First-principles data

[DFT-r2SCAN] MgTiNi4 (F-43m): electron-phonon mass enhancement parameter λ = 0.166, electronic MFP λe (T = 300 K) = 6.448 nm
[HISS] V7Re (I4/mmm): calculated energy gap = 0.00 eV
[DFT-PBEsol] RhNbO4 (I41md): average volume per atom = 11.1 Å³ per atom
[DFT-PBEsol] RbMg4Sb3 (P4/mmm), P = 8 GPa: lowest zone-centre optic mode frequency (negative when imaginary) = 71.01 cm^-1
[BEEF-vdW] Au3Ag2In (P-6m2), [11-20]–[0001] shear strain: +1.5%: density of electronic states g(E) within roughly 0.2 eV on either side of the Fermi level = 0.292 states/eV per atom, strain energy per atom = 0.316 meV/atom, shear component of the stress tensor = 0.320 GPa
[r2SCAN+D3(BJ)-ATM] Ca4PBiCl2 (P2/m): formation energy per atom = -1.76 eV per atom
[r2SCAN+SOC] TiNbN2 (Pmm2): formation energy per atom = -1.43 eV per atom
[rVV10] Lu2PbBr2 (R-3m): elastic modulus C33 = 35.31 GPa, elastic modulus C44 = 12.55 GPa, polycrystalline Poisson's ratio ν (Hill average) = 0.278
[DSH] cadmium selenide (R3m): calculated energy gap = 1.72 eV [observed: CdSe (phase not stated): band gap = 1.8 eV (300 K, direct; wurtzite or zinc blende not distinguished)]
[rVV10] VOCl2Br (C2/m), using the TaOCl2Br cell parameters: lowest zone-centre optic mode frequency (negative when imaginary) = -621.8 cm^-1
[r2SCAN+rVV10] Pb2Fe2OS2F2 (I4/mmm), at 4 GPa: density of electronic states g(E) within roughly 0.2 eV on either side of the Fermi level = 0.226 states/eV per atom, spin polarization near the Fermi level = -99.17 %, largest single-site spin moment (m_max) = 3.518 μB
[PET-OMAD-S (machine-learned potential)] Li2YSbTe4 (P2/m): polycrystalline shear modulus in the Voigt-Reuss-Hill approximation = 23.48 GPa, isotropic Young's modulus in the Voigt–Reuss–Hill (VRH) scheme = 57.37 GPa, polycrystalline Poisson's ratio ν (Hill average) = 0.222, speed of sound (longitudinal, polycrystalline) = 3.437 km/s, shear sound speed (polycrystalline) = 2.056 km/s, ΘD (elastic) = 224.5 K